First-principles data

[rigid-ion Morse (force field)] cubic SrTiO3 (Pm-3m), (111) biaxial strain, ε = +2.4%: energy relative to the unstrained cell = 15.49 meV/atom, mean in-plane stress, positive in tension = 8.213 GPa
[SevenNet-l3i5 (machine-learned potential)] ordered Ba1.5Ca0.5Ag2SeTeF2 (I4mm), (001) biaxial strain, ε = +2.4%: energy relative to the unstrained cell = 3.797 meV/atom, mean in-plane stress, positive in tension = 1.055 GPa
[DFT (r2SCAN)] NaHSe (P21/m), shear strain of +0.75% between the [001] and [010] directions: energy relative to the unstrained cell = 0.015 meV/atom, shear stress = 0.049 GPa
[PET-OMAD-S (machine-learned potential)] PdAg2Se (Cmcm), (001) biaxial strain, ε = -0.75%: energy relative to the unstrained cell = 0.774 meV/atom, mean in-plane stress, positive in tension = -0.931 GPa
[PET-OMat-S (machine-learned potential)] Rb2KAu3Bi2 (R-3m), shear strain of +1.5% between the [0001] and [11-20] directions: energy relative to the unstrained cell = 0.169 meV/atom, shear stress = 0.094 GPa
[hybrid DFT (HSE06)] Ni5In3 (Cmmm), +0.8% biaxial strain in the (010) plane: energy relative to the unstrained cell = 0.997 meV/atom, mean in-plane stress, positive in tension = 1.142 GPa
[DFT (PBEsol)] NaSbV4O12 (P-1), (001) biaxial strain, ε = +1%: energy relative to the unstrained cell = 0.333 meV/atom, mean in-plane stress, positive in tension = 0.536 GPa
[DFT (PBEsol)] In2HfBr2I4 (C2/m), +1.5% biaxial strain in the (100) plane: energy relative to the unstrained cell = 1.352 meV/atom, mean in-plane stress, positive in tension = 0.401 GPa
[MACE-MPA-0 (machine-learned potential)] tetragonal PbTiO3 (P4mm), shear strain of +1.5% between the [110] and [001] directions: energy relative to the unstrained cell = 0.345 meV/atom, shear stress = 0.504 GPa
[MACE-MPA-0 (machine-learned potential)] CsPbInCl6 (P312), (0001) in-plane biaxial strain of +1.5%, no out-of-plane cell relaxation: energy relative to the unstrained cell = 1.867 meV/atom, mean in-plane stress, positive in tension = 0.493 GPa
[PET-MAD-S 1.6 (machine-learned potential)] Hf5TaAg2 (P-4m2), -1.2% uniaxial strain along [001]: energy relative to the unstrained cell = 1.840 meV/atom, uniaxial stress, positive in tension = -2.493 GPa
[DFT (PBEsol)] Sr2Sc2O5 (P4/mmm), -2.25% biaxial strain in the (100) plane: energy relative to the unstrained cell = 5.408 meV/atom, mean in-plane stress, positive in tension = -2.995 GPa
[DFT (r2SCAN)] Ti4AlN3 MAX phase, (10-10) in-plane biaxial strain of +3%, no out-of-plane cell relaxation: energy relative to the unstrained cell = 29.93 meV/atom, mean in-plane stress, positive in tension = 13.24 GPa
[DFT (r2SCAN)] BaZnO2 (P3121), (10-10) biaxial strain, ε = -0.8%: energy relative to the unstrained cell = 1.030 meV/atom, mean in-plane stress, positive in tension = -1.019 GPa
[PET-OMat-S (machine-learned potential)] PtCoCu6 (P4/mmm), (001) biaxial strain, ε = +0.8%: energy relative to the unstrained cell = 0.538 meV/atom, mean in-plane stress, positive in tension = 0.845 GPa
[DFT (PBEsol)] α-Ga4GeO8 (C2/m), -1.5% uniaxial strain along [010]: energy relative to the unstrained cell = 2.367 meV/atom, uniaxial stress, positive in tension = -4.469 GPa
[EAM (force field)] TaWMo2Co12 (P-6m2), +1% biaxial strain in the (0001) plane: energy relative to the unstrained cell = 2.579 meV/atom, mean in-plane stress, positive in tension = 3.314 GPa
[vdW-DF2] PbSnMgTe3 (Imm2), (100) biaxial strain, ε = +2%: energy relative to the unstrained cell = 4.762 meV/atom, mean in-plane stress, positive in tension = 1.008 GPa
[PET-OMat-S+D3(BJ) (machine-learned potential)] KNaBeGeCl6 (R3), (0001) biaxial strain, ε = -1% (remark: doubtful: it relaxed to a cell whose proportions differ from the given one's by over 8%): energy relative to the unstrained cell = 0.347 meV/atom, mean in-plane stress, positive in tension = -0.208 GPa
[r2SCAN+D3(BJ)] Bi3SbS2Te4 (R3m), (0001) biaxial strain, ε = -2.4%: energy relative to the unstrained cell = 9.712 meV/atom, mean in-plane stress, positive in tension = -2.118 GPa
[hybrid DFT (HSE06)] In7Pb5 (Pmm2), (001) biaxial strain, ε = +1.5% (remark: doubtful): energy relative to the unstrained cell = 1.546 meV/atom
[r2SCAN+D3(BJ)] ordered Hf0.5Zr0.5Se1.75Te0.25 (Pm), under uniaxial strain of +1.5% in the [100] direction, other dimensions fixed: energy relative to the unstrained cell = 1.975 meV/atom, uniaxial stress, positive in tension = 1.667 GPa
[PET-OMat-S (machine-learned potential)] ordered Zn0.75Hg0.25S0.75Te0.125Se0.125 (Imm2), (001) biaxial strain, ε = -1.6%: energy relative to the unstrained cell = 2.623 meV/atom, mean in-plane stress, positive in tension = -1.132 GPa
[PET-OMAD-S (machine-learned potential)] ordered Ba1.5Sr0.5MgSi2O7 (Cm), under uniaxial strain of +2% in the [010] direction: energy relative to the unstrained cell = 2.159 meV/atom, uniaxial stress, positive in tension = 2.385 GPa